First-principles data

[PET-MAD-S 1.6+D3(BJ) (machine-learned potential)] In5As2Sb3 (Cm): Debye temperature (elastic) = 205.6 K
[r²SCAN] Ge3O8Zr (P2, no. 3): Debye temperature (elastic) = 583.5 K